Simulation summary

- Sr-terminated SrZrO3 (101) covered by Cu (111): r2SCAN+rVV10 interfacial separation 2.42 angstrom
- β-gallia-type Al2O3 (100) covered by Os (0001): r2SCAN+rVV10 interfacial separation 2.38 angstrom
- YF3 (001) covered by In (101): r2SCAN+rVV10 interfacial separation 2.47 angstrom
- Zr-terminated SrZrO3 (101) covered by RuAl (110): r2SCAN+rVV10 interfacial separation 2.20 angstrom
- CaZrO3 (001) covered by In (101): r2SCAN+rVV10 interfacial separation 2.33 angstrom
- LaPO4 (001) covered by Bi (0001): r2SCAN+rVV10 interfacial separation 2.42 angstrom
- LiGaO2 (010) covered by Pd (111): r2SCAN+rVV10 interfacial separation 2.07 angstrom
- La2O3 (0001) covered by Pt (111): r2SCAN+rVV10 interfacial separation 2.08 angstrom
- HfGeO4 (001) covered by Ni (111): r2SCAN+rVV10 interfacial separation 1.92 angstrom
- Pd(111) on WO3(010) (monoclinic tungsten trioxide structure): r2SCAN+rVV10 interfacial separation 1.74 angstrom
- baddeleyite-type ZrO2 (−111) covered by Ta (110): r2SCAN+rVV10 interfacial separation 1.41 angstrom
- VN (001) covered by Ni (001): r2SCAN+rVV10 interfacial separation 1.98 angstrom
- Sc2O3 (110) covered by Sc (0001): r2SCAN+rVV10 interfacial separation 1.09 angstrom
- ZrC (110) covered by Cu (111): r2SCAN+rVV10 interfacial separation 1.72 angstrom
- Mo2C (101) covered by NiAl (110): r2SCAN+rVV10 interfacial separation 1.90 angstrom
- CaF2 (110) covered by TiAl (101): r2SCAN+rVV10 interfacial separation 2.16 angstrom